Formula  Space group  Case  Method  Remark  Result
AlRhO3  R3m  -  r2SCAN  -  absolute ratio of negative- to positive-Grüneisen mode contributions to thermal expansion at room temperature, calculated with r²SCAN 0.00 %; mean linear thermal expansion coefficient at room temperature within the full quasi-harmonic approximation (r2SCAN) 4.8 10⁻⁶/K
B2P2O7F2  P-1  -  r2SCAN  -  incompressibility 37 GPa
TlRuI3  Pnma  -  HSE06, on the structure from r2SCAN+rVV10, of the electrons alone, at long wavelengths  -  birefringence Δn calculated with HSE06 0.229; refractive index n (HSE06) 2.660
RuOsAl6  Cmmm  -  HSE06  -  cell volume per atom 17.3 Å³ per atom
SrMgZnSb2  P3m1  -  r2SCAN  -  E_f -0.77 eV/atom
Mg5Sn3(CN2)2N6  R-3m  -  PBEsol  -  E_f -0.49 eV/atom
CuAg2Zn3  P-62m  -  r2SCAN  -  degree of current spin polarization (negative when minority-spin dominated) 0.00 %; ħω_p (minimum over directions) 5.99 eV; plasma frequency maximized over polarization directions 6.75 eV; ρλ figure of merit 13.8 10⁻¹⁶ Ω m²; ρ_0λ along the optimal transport axis 13.3 10⁻¹⁶ Ω m²; product of bulk resistivity and mean free path along the least favourable axis 15.2 10⁻¹⁶ Ω m²
Dy9H11S8  R-3m  -  r2SCAN+rVV10 with independent particles and HSE06's gap, where absorption reaches 1 per μm  -  photon energy at which the absorption coefficient reaches 1 μm⁻¹ 2.82 eV
MgZn2O3 (10-11) surface  P3m1  -  r2SCAN  may be polar  surface energy σ 1.57 J m-2
Tb6BeI12  R-3  -  HSE06  4f levels left out  calculated band gap 0.89 eV
Li2BeSe2  Ibam  bands: hse06, direction: fastest, kelvin: 300, field: 100, length: 50  ensemble Monte Carlo (on r2SCAN's valleys corrected by HSE06)  -  maximum electron drift velocity 0.91 10⁷ cm/s; field required for 90% of maximum electron velocity 380 kV/cm; relative decrease in electron velocity between the peak-velocity field and twice that field 14 %; drift velocity of electrons in an electric field of 100 kV/cm 0.38 10⁷ cm/s; average electron energy at 100 kV/cm 0.055 eV; average electron velocity over the first 50 nm at 100 kV/cm 0.37 10⁷ cm/s
BaCo(SO4)2  R-3  double counting: following, kelvin: 600  PBEsol+DMFT at 600 K  -  magnetic-ion character at the poorer band edge in DMFT, set to 0 if gapless or if a wide band determines the gap 91 %
half-Heusler ScRhTe  -  -  r2SCAN+rVV10  -  density ρ 7.47 g/cc; decomposition energy ΔE_d (compound minus competing phases) -77 meV/atom; atomisation energy per atom 5.35 eV/atom
SrYZr2N4  R-3m  -  r2SCAN  -  incompressibility 186 GPa
Ca3GeSe4  R-3m  -  Meep, on r2SCAN+rVV10 with the gap of HSE06  -  wire grid polarizer contrast ratio at 193 nm 16.2 dB; transmission of the wire grid at 193 nm 27 %
MnP-type PdSi  Pnma  -  r2SCAN  -  magnetic moment per atom 0.00 μB/atom